DFT results

| crystal | symmetry | method | remark | result |
|---|---|---|---|---|
| Zn4SSe2Te | Pmm2 | mBEEF | doubtful | orientationally averaged effective hole mass (harmonic average) 0.331 m0 |
| Cu2ZnCl4 | P-42m | DFT-HSE06 | - | orientationally averaged effective hole mass (harmonic average) 1.793 m0 |
| AgBS2 | P21 | DFT-PBEsol | - | orientationally averaged effective hole mass (harmonic average) 1.274 m0; polycrystalline shear modulus in the Voigt-Reuss-Hill approximation 20.48 GPa; aggregate Young's modulus Y (VRH) 53.38 GPa; Poisson's ratio (Voigt–Reuss–Hill average) 0.303; polycrystalline P-wave velocity 4.123 km s⁻¹ |
| Cd2HgSTe2 | Cm | DFT-r2SCAN | - | orientationally averaged effective hole mass (harmonic average) 0.141 m0 |
| YInNb2O8 | P2 | DFT-PBEsol | - | orientationally averaged effective hole mass (harmonic average) 1.771 m0; Γ-point frequency of the computational cell's topmost phonon branch 795.0 1/cm |
| LiZn2AlS4 | I-42m | vdW-DF-cx | - | orientationally averaged effective hole mass (harmonic average) 0.702 m0 |
| In2S2Se | Immm | mTASK | - | orientationally averaged effective hole mass (harmonic average) 0.427 m0 |
| CuAlSeS | Cc | DFT (LDA) | - | orientationally averaged effective hole mass (harmonic average) 0.434 m0; Γ-point frequency of the computational cell's topmost phonon branch 431.8 1/cm; mixing enthalpy with respect to I-42d CuAlSe2 and I-42d CuAlS2 4.773 meV per atom |
| TlMgAlI2Br4 | C2 | DFT-PBEsol | - | orientationally averaged effective hole mass (harmonic average) 0.747 m0; polycrystalline shear modulus in the Voigt-Reuss-Hill approximation 6.93 GPa; aggregate Young's modulus Y (VRH) 18.50 GPa; Poisson's ratio (Voigt–Reuss–Hill average) 0.334; polycrystalline P-wave velocity 2.453 km s⁻¹ |
| HfSnPtS6 | P312 | rVV10 | - | orientationally averaged effective hole mass (harmonic average) 0.738 m0; elastic stiffness constant C11 72.83 GPa; elastic stiffness constant C12 74.11 GPa; elastic stiffness constant C13 16.27 GPa; elastic stiffness constant C33 32.55 GPa; elastic stiffness constant C44 5.63 GPa |
| Mg2ScTaO6 | R3 | LMBJ | doubtful | orientationally averaged effective hole mass (harmonic average) 2.795 m0 |
| CsInS2 | R-3m | DFT-r2SCAN | - | orientationally averaged effective hole mass (harmonic average) 0.751 m0 |
| Rb2K2BeP2 | R-3m | TM | - | orientationally averaged effective hole mass (harmonic average) 1.876 m0 |
| AlInO2Cl2 | Pmm2 | r2SCAN+rVV10 | - | orientationally averaged effective hole mass (harmonic average) 1.648 m0 |
| BaRaCaSO6 | F-43m | PBEsol+D3(BJ) | doubtful | orientationally averaged effective hole mass (harmonic average) 2.245 m0 |
| Hf2ZrTiS4Se4 | C2/m | HSE06+D3(BJ) | - | orientationally averaged effective hole mass (harmonic average) 0.414 m0 |
| B5P2As2Sb | R3m | GFN1-xTB (tight binding) | - | orientationally averaged effective hole mass (harmonic average) 0.239 m0; polycrystalline shear modulus in the Voigt-Reuss-Hill approximation 118.3 GPa; aggregate Young's modulus Y (VRH) 281.5 GPa; elastic stiffness constant C11 325.2 GPa; elastic stiffness constant C12 70.25 GPa |
| PbCdSSe | C2/m | DFT (LDA) | - | orientationally averaged effective hole mass (harmonic average) 0.420 m0 |
| Zn4S3Te | I-42m | WC+SOC | - | orientationally averaged effective hole mass (harmonic average) 0.325 m0 |
| InB3N4 | P-43m | GFN1-xTB (tight binding) | - | orientationally averaged effective hole mass (harmonic average) 1.077 m0; polycrystalline shear modulus in the Voigt-Reuss-Hill approximation 123.5 GPa; aggregate Young's modulus Y (VRH) 318.0 GPa; Γ-point frequency of the computational cell's topmost phonon branch 891.6 1/cm; Poisson's ratio (Voigt–Reuss–Hill average) 0.287; empirical-model Hv 18.65 GPa |
| GaBr2I | P63/mmc | DFT (LDA) | doubtful: it relaxed to a cell whose proportions differ from the given one's by over 8% | orientationally averaged effective hole mass (harmonic average) 1.032 m0; elastic stiffness constant C11 13.52 GPa; elastic stiffness constant C12 8.68 GPa; elastic stiffness constant C13 23.81 GPa; elastic stiffness constant C33 82.30 GPa |
| In2Ga2STeSe2 | Pm | r2SCAN+D3(BJ) | - | orientationally averaged effective hole mass (harmonic average) 0.324 m0; Γ-point frequency of the computational cell's topmost phonon branch 299.6 1/cm; mixing enthalpy with respect to Pm In2Ga2SSe3 and Pm In2Ga2STe3 8.540 meV per atom |
| SnGeSi2O8 | Cmmm | SCAN | - | orientationally averaged effective hole mass (harmonic average) 1.345 m0 |
| MgBeSn2P4 | I-4 | DFT-PBEsol | - | orientationally averaged effective hole mass (harmonic average) 0.243 m0; polycrystalline shear modulus in the Voigt-Reuss-Hill approximation 35.35 GPa; aggregate Young's modulus Y (VRH) 90.55 GPa; elastic stiffness constant C11 96.54 GPa; elastic stiffness constant C12 53.52 GPa |